Simulation summary

With GGA-PBE, we obtain for BaCaHf2O6 (space group Imm2) an electron effective mass of 0.83 m_e.

Calculations on CdZnSeTe (space group R3m, #160) (ε = +1.5% along [1-100], all other strain components zero) with Stillinger-Weber (force field) yield an E(ε) − E(0) of 1.714 meV atom⁻¹ and a stress along the uniaxial loading direction (positive for tension) of 1.290 GPa.

Calculations on ZnO with PBE0@PBE yield a calculated smallest direct gap of 3.261 eV. Experimentally, it has a band gap of 3.2 eV (wurtzite).

With PET-OMat-S (machine-learned potential), we obtain for ordered Si0.875Ge0.125 (space group P-43m, #215) a mean atomic volume of 20.8 Å³/atom.

Calculations on NaYBi6 (space group P4/mmm, #123) (biaxial ε∥ = -1%, (001) plane) with revPBE (remark: doubtful: it relaxed to a cell whose proportions differ from the given one's by over 8%) yield a mean atomic volume of 31.7 Å³/atom.

With GGA-PBE, we obtain for NbIrGe (space group Pnma) (+1.5% biaxial strain in the (001) plane, other dimensions held) a calculated band gap of 0.00 eV.

Calculations on LiBS2 (space group P3m1, #156) ([0001] axis strained uniaxially by -1%) with DFT-LDA yield an ε(0) of 11.8.

Calculations on Pb4Al2TaNbO12 (space group I4/mmm, #139) with GGA-PBE yield a volumetric mass density of 8.922 g/cm³, an average nearest-neighbour interatomic distance of 2.107 Å, a unit-cell parameter a of 5.636 Å and a Pb-site bond length averaged over the 12 nearest neighbours of 2.818 Å.

Calculations on ordered Sc0.8In0.2N (space group Immm, #71) (biaxial ε∥ = -1.6%, (010) plane) with PET-MAD-S 1.6 (machine-learned potential) yield a mean atomic volume of 11.3 Å³/atom.

Calculations on a sheet of Nb2Se3Te with GGA-PBEsol yield a DOS near EF (about ±0.2 eV) of 0.846 states/eV per atom.

Calculations on 1T-SnSe2 (space group P-3m1) (+1.5% uniaxial strain along [1-100]) with PBE+D3(BJ) yield a frequency of the lowest Γ-point optical mode (negative values denote imaginary frequencies) of 123.8 cm⁻¹.

With r²SCAN, we obtain for InAuO (space group Cmme, #67) (under an applied pressure of 3 GPa) a mean atomic volume of 19.1 Å³/atom.

Calculations on Sc3In2AlN6 (space group Cm, #8) with SevenNet-l3i5+D3(BJ) (machine-learned potential) yield a frequency of the lowest Γ-point optical mode (negative values denote imaginary frequencies) of 100.7 cm⁻¹.

Calculations on ScGaAlN3 (space group I4mm, #107) (biaxial ε∥ = -2%, (001) plane) with MS2 yield a mean atomic volume of 9.6 Å³/atom.

With PET-OMAD-S (machine-learned potential), we obtain for Ta2SiGe (space group Pmmm) a Voigt–Reuss–Hill shear modulus of 60.47 GPa and a VRH Young's modulus of 162.7 GPa.

Calculations on brannerite-type ZnV2O6 ([010] axis strained uniaxially by -3.6%) with r²SCAN yield a distance from vanadium to the furthest atom in its first coordination sphere of 1.820 Å.